{"formula": "MnTaS4", "sg": "C2/m, no. 12", "xc": "r²SCAN+rVV10", "exfoliation energy [meV/Å²]": 21.5, "exfoliation energy [meV/atom]": 73, "layer states at Fermi level [per eV per atom]": 0.32, "layer work function [eV]": 5.64, "layer net moment [μB per formula unit]": 3.87}
{"formula": "NpO2Br", "sg": "P21/m, no. 11", "xc": "r²SCAN+rVV10", "exfoliation energy [meV/Å²]": 14.5, "exfoliation energy [meV/atom]": 29, "layer ionisation energy [eV]": 7.32, "layer electron affinity [eV]": 6.30}
{"formula": "CoMnO4", "sg": "Pmc21, no. 26", "xc": "r²SCAN+U+rVV10", "exfoliation energy [meV/Å²]": 22.0, "exfoliation energy [meV/atom]": 51, "layer ionisation energy [eV]": 8.80, "layer electron affinity [eV]": 6.91}
{"formula": "Ba3CaPt2", "sg": "C2/m", "xc": "r²SCAN+rVV10", "exfoliation energy [meV/Å²]": 33.6, "exfoliation energy [meV/atom]": 193, "layer states at Fermi level [per eV per atom]": 0.86, "layer work function [eV]": 2.61, "layer net moment [μB per formula unit]": 0.65}
{"formula": "CH5NTeZn", "sg": "Pbca, no. 61", "xc": "r²SCAN+rVV10", "exfoliation energy [meV/Å²]": 12.1, "exfoliation energy [meV/atom]": 17, "layer ionisation energy [eV]": 4.12, "layer electron affinity [eV]": 0.92}
{"formula": "indium oxybromide", "sg": "Pmmn, no. 59", "xc": "r²SCAN+rVV10", "exfoliation energy [meV/Å²]": 14.1, "exfoliation energy [meV/atom]": 34, "layer ionisation energy [eV]": 7.55, "layer electron affinity [eV]": 4.50}
{"formula": "silicon diselenide", "sg": "P-4m2, no. 115", "xc": "r²SCAN+rVV10", "exfoliation energy [meV/Å²]": 16.3, "exfoliation energy [meV/atom]": 69, "layer ionisation energy [eV]": 5.10, "layer electron affinity [eV]": 3.63}
{"formula": "PbHfCl6", "sg": "P-31c, no. 163", "xc": "r²SCAN+rVV10", "exfoliation energy [meV/Å²]": 9.3, "exfoliation energy [meV/atom]": 49, "exfoliation energy from a better stacking [meV/Å²]": 9.5, "layer ionisation energy [eV]": 7.87}
{"formula": "Nb2PtSe6", "sg": "C2/m", "xc": "r²SCAN+rVV10", "exfoliation energy [meV/Å²]": 23.2, "exfoliation energy [meV/atom]": 83, "layer states at Fermi level [per eV per atom]": 0.20, "layer band overlap [eV]": 0.55, "layer work function [eV]": 5.27}
{"formula": "ZrSnTe4", "sg": "Cmc21, no. 36", "xc": "r²SCAN+rVV10", "exfoliation energy [meV/Å²]": 21.3, "exfoliation energy [meV/atom]": 83, "layer ionisation energy [eV]": 4.90}
{"formula": "ordered HfSe1.5S0.5", "sg": "P-3m1, no. 164", "xc": "r²SCAN+rVV10", "exfoliation energy [meV/Å²]": 18.3, "exfoliation energy [meV/atom]": 73, "layer ionisation energy [eV]": 6.02, "layer electron affinity [eV]": 5.03}
{"formula": "Mn2TiO6", "sg": "C2/m, no. 12", "xc": "r²SCAN+U+rVV10", "exfoliation energy [meV/Å²]": 21.7, "exfoliation energy [meV/atom]": 53, "layer ionisation energy [eV]": 8.83, "layer electron affinity [eV]": 6.09}
{"formula": "ferrous selenide", "sg": "P4/nmm, no. 129", "xc": "r²SCAN+rVV10", "exfoliation energy [meV/Å²]": 20.0, "exfoliation energy [meV/atom]": 76, "layer ionisation energy [eV]": 4.93, "layer electron affinity [eV]": 4.25, "layer thickness between outermost nuclei [Å]": 2.88}
{"formula": "BaMnC", "sg": "P4/nmm, no. 129", "xc": "r²SCAN+rVV10", "exfoliation energy [meV/Å²]": 63.0, "exfoliation energy [meV/atom]": 132, "exfoliation energy without relaxing the layer [meV/Å²]": 76.6, "layer states at Fermi level [per eV per atom]": 0.47, "layer work function [eV]": 3.15}
{"formula": "Ta2PdSe2S4", "sg": "C2/m, no. 12", "xc": "r²SCAN+rVV10", "exfoliation energy [meV/Å²]": 21.4, "exfoliation energy [meV/atom]": 73, "layer work function [eV]": 5.49, "layer thickness between outermost nuclei [Å]": 3.96, "layer spacing in the crystal [Å]": 6.08}
{"formula": "palladium(II) sulfate", "sg": "Cc, no. 9", "xc": "r²SCAN+rVV10", "exfoliation energy [meV/Å²]": 15.6, "exfoliation energy [meV/atom]": 48, "layer ionisation energy [eV]": 7.17, "layer electron affinity [eV]": 5.77}
{"formula": "PtSeS", "sg": "P3m1", "xc": "r²SCAN+rVV10", "exfoliation energy [meV/Å²]": 23.7, "exfoliation energy [meV/atom]": 91, "layer step in vacuum level [eV]": 0.74, "layer thickness between outermost nuclei [Å]": 2.58}
{"formula": "NaPuBr4", "sg": "C2/m, no. 12", "xc": "r²SCAN+rVV10", "exfoliation energy [meV/Å²]": 9.9, "exfoliation energy [meV/atom]": 52, "layer ionisation energy [eV]": 6.13}
{"formula": "MnTeSe4", "sg": "C2/m, no. 12", "xc": "r²SCAN+rVV10", "exfoliation energy [meV/Å²]": 20.0, "exfoliation energy [meV/atom]": 82, "exfoliation energy from a better stacking [meV/Å²]": 20.6, "layer work function [eV]": 5.28, "layer net moment [μB per formula unit]": 3}
{"formula": "zinc phosphorus trisulfide", "sg": "P-1, no. 2", "xc": "r²SCAN+rVV10", "exfoliation energy [meV/Å²]": 15.8, "exfoliation energy [meV/atom]": 50, "layer ionisation energy [eV]": 6.70, "layer electron affinity [eV]": 3.24}
{"formula": "C13H11CdNO7", "sg": "P-1, no. 2", "xc": "r²SCAN+rVV10", "exfoliation energy [meV/Å²]": 23.6, "exfoliation energy [meV/atom]": 40, "exfoliation energy without relaxing the layer [meV/Å²]": 30.6, "layer ionisation energy [eV]": 5.94}
{"formula": "SrSnO2", "sg": "Pmmn, no. 59", "xc": "r²SCAN+rVV10", "exfoliation energy [meV/Å²]": 26.1, "exfoliation energy [meV/atom]": 74, "layer ionisation energy [eV]": 5.27}
{"formula": "CaTc2O8", "sg": "P-3m1, no. 164", "xc": "r²SCAN+rVV10", "exfoliation energy [meV/Å²]": 22.4, "exfoliation energy [meV/atom]": 70, "layer ionisation energy [eV]": 9.09, "layer electron affinity [eV]": 5.15}
{"formula": "Ba2Ni2Cu", "sg": "R-3m, no. 166", "xc": "r²SCAN+rVV10", "exfoliation energy [meV/Å²]": 38.7, "exfoliation energy [meV/atom]": 118, "exfoliation energy from a better stacking [meV/Å²]": 40.6, "layer states at Fermi level [per eV per atom]": 0.63, "layer work function [eV]": 2.77}